Calculated properties

Formula; Space group; System; Functional; Remark; Result
In4N2PAs; Pm; -; HSE06; -; volume 21 Å³/atom
HfS3; P21/m; -; LDA; -; volume 19 Å³/atom
FeAuNi; I4mm, tetragonal; -; r2SCAN; -; "density of states within about 0.2 eV of the Fermi level 0.779 states/eV per atom; mean Fermi velocity 3.512 10⁵ m/s; spin polarisation near the Fermi level -70.20 %; largest spin moment on one atom 3.174 μB"
CsMg2Zn2As3; Pmmm; -; r2SCAN; -; electron effective mass 0.17 m_e
SrNi2P2; I4/mmm; -; HSE06; doubtful: it includes the strain energy of another functional's geometry; formation energy -0.8 eV/atom
MgGeAsP; I2_12_12_1, orthorhombic; -; r2SCAN; -; calculated band gap 1.6 eV
LiRh2Ga; Fm-3m, cubic; -; PBEsol; -; lowest optical phonon at the zone centre (negative if imaginary) 158.1 cm⁻¹
HfPdNi; I4mm, tetragonal; -; PET-OMat-S (machine-learned potential); -; "shear modulus (Hill average) 45.68 GPa; Young's modulus (Hill average) 124.7 GPa; elastic constant C11 183.4 GPa; elastic constant C12 150.9 GPa; elastic constant C13 121.2 GPa; elastic constant C33 237.7 GPa"
Ta3Nb2; I4/mmm, tetragonal; -; mBEEF; -; volume 17 Å³/atom
rhodium bromide (RhBr3); C2/m, monoclinic; at 1 GPa; HSE06+D3; -; volume 25 Å³/atom
BiSb3SeTe5; Cm; -; LDA; doubtful: it includes the strain energy of another functional's geometry; formation energy -0.1 eV/atom
SrLaAg2Ga2; P-3m1, trigonal; +2.4% uniaxial strain along [11-20]; PBEsol; doubtful; energy relative to the unstrained cell 2.557 meV/atom
Sr6Bi3IBr2; C2/m, monoclinic; -; r2SCAN; -; volume 39 Å³/atom
GaB2N2P; I-4m2, tetragonal; +2.4% biaxial strain in the (001) plane, other dimensions held; PBEsol+D3; -; "energy relative to the unstrained cell 15.42 meV/atom; mean in-plane stress, positive in tension 10.84 GPa"
Mn4S3Se; Cm, monoclinic; -; HSE06; not the ground state; volume 24 Å³/atom
ScRhAu2; P4/mmm, tetragonal; -; LDA; -; lowest optical phonon at the zone centre (negative if imaginary) 101.5 cm⁻¹